{"formula": "a bilayer of SnSSe (S-Sn-Se from the bottom) on ZrS2 in AbC BaC stacking", "case": "sites lettered from the bottom, anions in capitals, strained to a common lattice", "xc": "LDA", "remark": "not checked against measurements", "valence band maximum relative to the vacuum above [eV]": -5.981, "conduction band minimum relative to the vacuum above [eV]": -5.363}
{"formula": "water attack facilitated by NH₃(aq) on the SiN_x model cluster Si(NHSiH₃)₂(NH₂)-NHSiH₃ with rupture of the Si–N bond", "case": "3 additional explicit H₂O, etchant at 1 mol L⁻¹, associative reaction path", "xc": "PBE0-D3(BJ)/SMD//B3LYP-D4", "remark": "this method missed its lab check; in ωB97M-V/SMD it lies below a neighboring minimum, so is no barrier from that side", "Gibbs energy of the fourth transition state relative to the separated reactants (H transfer, 25 °C) [kJ/mol]": 52.4}
{"formula": "hydroxylated α-cristobalite SiO₂(101) (single silanols, 4.9 OH/nm²)", "case": "band of the symmetric C-H stretch of CH3 bonded to Si (3 modes per cell) at the reacting site before the step O-SiMe3* + Sn(NMe2)4 → O-Sn(NMe2)3* + SiMe3(NMe2) (earlier: SiMe3(NMe2) binds at O-H and loses NMe2 as HNMe2), supercell cross-section 1.6 nm²", "xc": "PBEsol", "remark": "not checked against measurements; rough, from few k-points", "infrared intensity (per cell, summed over both in-plane directions) [km/mol]": 7.0}
{"formula": "4H-silicon carbide", "case": "Ga-Mg pair (Ga_Si–Mg_Si), 4H polytype, charge 0, spin 3/2, on the hexagonal site of Si and the quasi-cubic site of Si, about Cs symmetry, nucleus: Si with 4 C at 1.85 to 1.88 Å, 5.02 Å from the atom with the most spin, mean of 2 alike", "xc": "r2SCAN on HSE06 geometries", "net spin on the atom (in its Voronoi cell) [electrons]": 0.000}